Computed values

DFT-PBE predicts that Ga₆P₅As (Pmm2) (-0.8% biaxial strain in the (100) plane) has a longest P bond length in the first coordination shell of 2.391 Å and an εzz (z normal to the (100) plane) of 0.416 %.
DFT-PBEsol predicts that Ga₃AlP₄ (Pmm2) has a longest P bond length in the first coordination shell of 2.364 Å.